Calculated properties

- Au$_5$Cu$_4$ in No. 139: HSE06 (remark: doubtful: it relaxed to a cell whose proportions differ from the given one's by over 8%) mean atomic volume 15.2 Å³ per atom
- In5GaP4As2 in P1: PET-OMAD-S+D3(BJ) (machine-learned potential) mean atomic volume 24.6 Å³ per atom